Q: What does RPBE on rescaled r2SCAN geometries give for a freestanding 1.23-nm-thick (111)-oriented thin film of CoSi2 (space group Fm-3m, cubic) (12 atomic planes, Si termination top and bottom, bulk-truncated d_12(Si–Co) = 0.77 Å, 300 K, I ∥ [10-1]) (remark: not checked against measurements)?
A: The ballistic conductance per unit width is 13.4 G₀/nm, the ballistic conductance per unit area is 0.835 ×10¹⁵ S/m², the Sharvin conductance per unit area relative to the bulk value is 1.07 and the electrical conductivity normalized to the bulk value for the same constant relaxation time is 0.829.